Simulation summary

According to r²SCAN, a free-standing (001) slab, 1.11 nm thick, of orthorhombic NiSi (Pnma, #62) (16 atomic layers, both faces Si-terminated and cut 0.59 Å above the next Ni layer, with 5.9 H atoms/nm² adsorbed in an ordered layer on the top face, 300 K, current along [010], by projection on atomic spheres) has a fraction of the ballistic conductance carried by layer 12 from the top (Si) of 2.3 %, a fraction of the ballistic conductance carried by layer 13 from the top (Si) of 2.5 %, a fraction of the ballistic conductance carried by layer 14 from the top (Ni) of 9.9 %, a fraction of the ballistic conductance carried by layer 15 from the top (Ni) of 13.6 % and a fraction of the ballistic conductance carried by layer 16 from the top (Si) of 5.3 %. At the LAK on r²SCAN geometries level, substitutionally In-doped MgZnO2 (Pmc21, 12.5% of Zn sites, 2.6×10²¹ cm⁻³) (ordered alloy, periodic array of neutral dopants, at the undoped r2SCAN lattice, no spin-orbit coupling) (remark: the same calculation in HSE06 missed its lab check) shows a computed doping-induced band gap change between the host-like band edges of -0.277 eV. At the DD-PBE0 level, hydrogen interstitial defect in amorphous In-Hf-Zn oxide of metal composition In:Hf:Zn = 3:1:2 (remark: a learned potential made the glass; not checked against measurements) shows a σ[ε(+1/-1)] over sites (q = -1: hydride only) of 0.19 eV. According to HSE06 ΔSCF on r²SCAN geometries, an O atom (neighbours Ga at 1.98 Å (which has 4 O), Ga at 2.08 Å (5 O), In at 2.24 Å (5 O), In at 2.29 Å (5 O); 2.19 Å from the defect) at an O vacancy (charge +2; the missing O was bonded to 2 In and 1 Ga; nearest metals In at 2.3 Å, Ga at 2.3 Å, In at 2.4 Å, Ga at 3.2 Å and In at 3.4 Å) in amorphous In-Ga oxide (In:Ga = 3:1) (remark: not checked against measurements; a learned potential made the glass; includes a lasting rearrangement of the glass; without the cell's charged background, about 0.2 eV higher per unit of positive charge) has an O 1s binding energy relative to the average for oxygen in the defect-free film of 0.61 eV. At the rev-vdW-DF2 level, W substituting for Co at the coincidence interface of Si-terminated CoSi2(111) with two sheets of graphene (one solute atom per 1.10 nm², matched at 3:7 surface cells, rotated by 10.9°, graphene strained by 0.1% and 0.1%) (remark: the same calculation in r2SCAN missed its lab check; an idealized interface, with no sites tried inside the graphene) shows a change in Griffith work of interfacial separation per solute atom (Rice-Wang, negative if embrittling), solute on the CoSi2 fracture surface of 0.00 eV. At the rev-vdW-DF2 with HSE06 band edges level, C at the Sb position in monoclinic BiSbTe3 (P2/m, #10) (an ordered alloy, with the pure elements as reservoirs) (remark: an unsure finite-size correction; not checked against measurements) shows a defect formation energy E^f for a mid-gap Fermi level of 4.33 eV and an equilibrium charge state for a mid-gap Fermi level of 0.00 e. According to r²SCAN, B on Si's site next to B on Si's site in Si2N2O (Cmc21) (in its lowest form at each charge) (remark: the pair may not be bound; not checked against measurements) has a lowest principal elastic dipole moment at charge -2 and E_F = E_v (positive sign: defect expands the lattice) of -11.9 eV, a middle eigenvalue of the elastic dipole tensor, charge state -2, E_F at the valence band maximum (positive for lattice expansion) of -9.9 eV and a largest eigenvalue of the defect force-dipole tensor at charge -2, with the Fermi level at the valence band edge (positive when the defect expands the lattice) of -8.4 eV. At the ωB97M-V/SMD//B3LYP-D4 level, the aqueous cleavage of the Si-O bond of SiH2(SiH3)-OH (a cluster model of silicon) by F⁻ (3 further explicit waters, etchant at 1 mol/L, associative path) (remark: this method missed its lab check; the change with temperature is unreliable; rough, as its top isn't a saddle) shows a log10 of the per-bond transition state theory rate in s⁻¹ at 80 °C in 1 M etchant of -1.6. According to HSE, Cr at the Al position in wurtzite AlN (charge -1, spin 2, about C3v symmetry, nucleus: Al with 4 N at 1.86 to 1.91 Å, 3.08 Å from the atom with the most spin, mean of 3 alike) (remark: the isotropic part lacks core polarization) has an aluminum-27 A-tensor principal value closest to zero of 3.58 MHz, an aluminum-27 A-tensor principal value ranked second by magnitude of 3.95 MHz and a ²⁷Al principal hyperfine constant A_ii (largest in magnitude) of 5.52 MHz. At the r²SCAN level, Mg diffusion along the [1-210] symmetric tilt boundary with a (10-11) boundary plane in hcp Ru (remark: this method missed its lab check) shows a migration barrier of the Mg_Ru–V_Ru complex in the [1-210] direction of 2.04 eV and a migration barrier of the Mg_Ru–V_Ru complex in the [10-1-2] direction of 2.65 eV. At the r²SCAN+rVV10 level, monoclinic (P21/c) ZrO2 with Al on 3.12% of the cation sites and V on 3.12% of the cation sites (stress-free, one quasi-random Zr30AlVO64 cell) (remark: not checked against measurements) shows an ε_∞ (mean) of 4.93. At the G0W0@ωB97X-D3(BJ)//ωB97X-D3(BJ) level, gaseous Y(EtCp)3 (name: tris(ethylcyclopentadienyl)yttrium) (remark: not checked against measurements) shows an IE of occupied level 19, numbered from the top with degenerate levels merged of 26.3 eV and an IE of occupied level 20, numbered from the top with degenerate levels merged of 31.2 eV.